First-principles data

compound	space group	system	theory	result
trigonal EuBa2Si6	No. 164	-	PET-OMat-S (machine-learned potential)	formation energy -0.39 eV/atom
monoclinic GeSi2O6	No. 5	-	GLLB-SC	calculated band gap 8.07 eV
orthorhombic HfGe3O8	No. 65	(001) biaxial strain, ε_∥ = -3.6%, ε_⊥ = 0	HSE06@PBE	calculated smallest direct gap 4.588 eV
orthorhombic Mo2W	No. 69	uniaxial [001] strain of +4.5%	PBEsol	volume 15.7 Å³/atom